First-principles data

At the r2SCAN+rVV10 level, initially clean Cu₂O(111) with 9.7 adsorbed HCl molecules per nm² (1.24 nm^2 surface supercell) (remark: a rebuilt layer, which a real surface needn't reach) shows a mean Bader charge (added Cl bonded to 2 Cu) of -0.57 e and a mean Cl-Cu bond length (added Cl bonded to 2 Cu) of 2.201 Å. At the r2SCAN+rVV10 level, diamond(111), with one H on each top C atom, after replacing 1.1 H per nm² by F (0.88 nm^2 surface supercell) shows a mean Bader charge (added F bonded to 1 C) of -0.68 e and a mean F-C bond length (added F bonded to 1 C) of 1.424 Å. According to r2SCAN+rVV10, initially bare tetragonal SrTiO3(001), TiO2-ended, after replacing 2.5 O per nm² by 2 Cl each (1.21 nm² cell) has a mean Bader charge (added Cl bonded to 2 Ti) of -0.69 e and a mean Cl-Ti bond length (added Cl bonded to 2 Ti) of 2.500 Å. According to r2SCAN+rVV10, initially bare Au(100), after adsorbing 5.9 Cl per nm² (1.34 nm² cell) has a mean Bader charge (added Cl bonded to 2 Au) of -0.38 e and a mean Cl-Au bond length (added Cl bonded to 2 Au) of 2.463 Å.